According to rev-vdW-DF2, MgI2 (space group R-3m, rhombohedral) has a theoretical energy band gap of 3.15 eV.

At the HSE06 level, ZrVC (space group C2/m, monoclinic) shows a theoretical energy band gap of 0.00 eV.

At the r²SCAN+D3(BJ) level, SbPTeSe2 (space group Cm, monoclinic) (on the lattice of SbAsTeSe2) (remark: doubtful: the gap is so narrow that the bands may be crossed or inverted) shows a theoretical energy band gap of 0.02 eV.

According to HSE06, TiRhAg2 (space group I4/mmm, tetragonal) (at 3 GPa) has a theoretical energy band gap of 0.00 eV.

In the lab, Ti0.625Mo0.375 (alloy, bcc, Im-3m) shows a band gap of 0 eV (a metal, no gap). At the PBEsol level, Ti5Mo3 (space group Cmmm, orthorhombic) shows a theoretical energy band gap of 0.00 eV.

According to r²SCAN, Au2CaSiTe4 (space group I-42m, tetragonal) has a theoretical energy band gap of 0.60 eV.

According to r²SCAN, TaVTi4Ga2 (space group I4/mmm, tetragonal) has a theoretical energy band gap of 0.00 eV.

According to PBEsol, Pt4AgTiCu4 (space group Pmmm, orthorhombic) (at 20 GPa) has a theoretical energy band gap of 0.00 eV.

Experiment gives Sc2O3 (Ia-3) a band gap of 6.0 eV (approximate). At the r²SCAN level, B-type Sc2O3 (space group C2/m) shows a theoretical energy band gap of 4.05 eV.

According to WC, KRbAg2O4 (space group Amm2, orthorhombic) (at 10 GPa) has a theoretical energy band gap of 0.67 eV.

According to HISS, Ga4AlP2As3 (space group R3m, rhombohedral) has a theoretical energy band gap of 2.21 eV.

At the HSE06 level, Rb2CsKAg4S4 (space group C2/m, monoclinic) shows a theoretical energy band gap of 1.33 eV.